DFT results

## uncovered (10-10) face of ZnO in the wurtzite structure, reaction AlMe3 → AlMe2* + Me* (dissociative adsorption), 1.34 nm² cell
r²SCAN+rVV10 results
remark: not checked against measurements
adsorption energy before reaction (negative if bound): -2.48 eV
reaction energy from separated reactants to product: -1.27 eV
reaction energy ΔE, separated reactants → product, at the most favorable site found: -2.86 eV

## β-Si₃N₄(0001) slab terminated by 6.0 NH₂ and 6.0 NH per square nanometer of surface, C atom (in a molecule with no bond to the surface; bonded to 3 H and N; one of 6 alike) of intact adsorbed ZrCp(NMe2)3, coverage 0.67 per nm²
PBEsol ΔSCF on r²SCAN+rVV10 geometries results
remark: its lab check passed, but had no case like this
C 1s BE (vs. E_vac of the adsorbate-free surface, one-point calibration to experiment): 289.74 eV